DFT results

Calculations on Pr2Ni5B4 [C2/m] with DFT-r2SCAN yield a bulk modulus of 154 GPa.
Calculations on a neutral oxygen vacancy in LiNi9O10 [P-1] (O-rich growth conditions) with DFT-r2SCAN yield a formation enthalpy of 2.70 eV.
With DFT-r2SCAN, we obtain for TaAlGe [P3_212] an average volume per atom of 16.1 Å^3/atom.
With DFT-r2SCAN, we obtain for Ti2ZnN [Cmcm] a minimum swap energy ΔE_swap over pairs of unlike atoms of 3.36 eV.
Calculations on the (10-14) face of HfTaC2 [R-3m] (slab: large) with DFT-r2SCAN yield a *CO adsorption energy ΔE from r2SCAN of -0.802 eV.
With DFT-r2SCAN, we obtain for Th3P2Te [P6_3/mmc] a shear modulus of 43 GPa and an elastic modulus (E) of 113 GPa.
With DFT-HSE06, we obtain for LiBS2 [I-42d] a calculated direct band gap of 3.36 eV, a ρ of 2.33 g cm⁻³ and an energy above the convex hull of competing phases of 9 meV per atom.
Calculations on a lithium dopant on a magnesium site in olivine Mg2GeO4 with the study of a defect (r²SCAN, against HSE06's band edges, with one trapped carrier's self-interaction removed) yield an E_form (mid-gap Fermi level, growth conditions favoring the defect) of 0.69 eV.
Calculations on the (10-12) face of EuYIn [P6_3/mmc] with RPBE yield an E_ads(N) from RPBE of -2.29 eV.
Calculations on Bi16Sn15WO56 [P-1] with DFT-r2SCAN (remark: the magnetic order is undecided) yield a largest atomic magnetic moment of 0.81 μ_B and a magnetic polarization J of 0.02 T.
With DFT-r2SCAN, we obtain for NaMn(SeO4)2 [C2/m] a largest atomic magnetic moment of 3.24 μ_B, a magnetic polarization J of 0.00 T and an energy by which FM order is favored over the best competing order of -11 meV per magnetic atom.
With RPA on RPBE's orbitals, for r²SCAN+rVV10's lowest face, we obtain for Sr2(O2)F2 [C2/m] a surface energy γ (RPA) of 0.42 J m-2.
Calculations on Nd2AgSe [Cmcm] with r²SCAN+rVV10 yield a bulk modulus of 71 GPa.
With DFT-HSE06, we obtain for Ca3Ga2O6 [Pc] an average volume per atom of 14.8 Å^3/atom.
With DFT-r2SCAN, we obtain for Co3ZnGa4 [Pmmm] an average volume per atom of 12.5 Å^3/atom.
With DFT-HSE06, we obtain for BaLa2MgO5 [I4/mcm] a calculated energy gap of 4.96 eV.
Calculations on ZnMn2S4 [Fd-3m] with DFT-r2SCAN yield a shear modulus of 17 GPa and an elastic modulus (E) of 47 GPa.
Calculations on the (10-1) surface of Mg2TaN3 [C2/m] with DFT-r2SCAN yield a valence band maximum below the vacuum level of 4.51 eV.
With r²SCAN+rVV10, we obtain for the (101) face of CsSnTeSe2 [P-1] a surface formation energy of 0.23 J m-2.
Calculations on the (110) face of Fe2MoAl [Fm-3m] with DFT-r2SCAN yield a DFT-r2SCAN adsorption energy of atomic oxygen of -1.23 eV, a DFT-r2SCAN adsorption energy of atomic nitrogen of -1.59 eV and an E_ads(N) − E_ads(O) (r2SCAN) of -0.355 eV.
With DFT-r2SCAN, we obtain for NiBeP [F-43m] a bulk modulus of 169 GPa.
Calculations on the (201) surface of Sn5Te7 [C2/m] with DFT-PBEsol yield a surface formation energy of 0.23 J m-2.
With DFT-r2SCAN, we obtain for magnesium in an interstitial position in Sr2Fe2OSe2F2 [I4/mmm] (remark: with one Fe atom pushed out of its site) a single-Mg insertion potential of -0.14 V and a volume change on inserting one Mg atom of 26.1 Å³.
With DFT-r2SCAN, we obtain for the (01-13) face of La3HgO2 [P-3m1] an E_vac − E_F of 2.39 eV.
Calculations on Li4Hf3S8 [R-3m] with G0W0 from r²SCAN yield a calculated G0W0 band gap of 1.88 eV.
With DFT-r2SCAN, we obtain for the (0001) face of Zr2Nb3Re [R-3m] a surface formation energy of 2.49 J m-2.
Calculations on NaCl-type LuBi with r²SCAN+rVV10 yield a ρ of 10.87 g cm⁻³, a cohesive energy per atom of 4.50 eV per atom and a N(E_F) of 0.115 per eV per atom.
Calculations on LiCePd2As2 [P-3m1] with DFT-r2SCAN yield a ρ of 7.81 g cm⁻³, an energy above the convex hull of competing phases of -7 meV per atom, a cohesive energy per atom of 4.23 eV per atom and a N(E_F) of 0.71 per eV per atom.
Calculations on Y8Al7VO24 [P-1] with DFT-r2SCAN yield a ρ of 5.37 g cm⁻³, an energy above the convex hull of competing phases of 6 meV per atom and a cohesive energy per atom of 6.86 eV per atom.
With DFT-r2SCAN, we obtain for Mg31Ru32AsP32 [Cm] an average volume per atom of 14.6 Å^3/atom.
Calculations on Ag2CdZn3Ga2S8 [P1] with DFT-HSE06 yield a calculated energy gap of 2.66 eV.
With r²SCAN+rVV10, we obtain for the (101) face of FeIr4 [I4/m] a surface formation energy of 3.32 J m-2.